[r²SCAN] Si, bismuth–boron complex (Bi_Si–B_Si), charge 0, C3v symmetry, atom: the defect's B, with 3 Si and 1 Bi as neighbours: largest principal self-force constant with all other atoms frozen = 14.3 eV/Å², intermediate principal value of the onsite force-constant tensor Φ_ii (all other atoms clamped) = 14.3 eV/Å², on-site force constant along the softest direction (all other atoms fixed) = 8.91 eV/Å²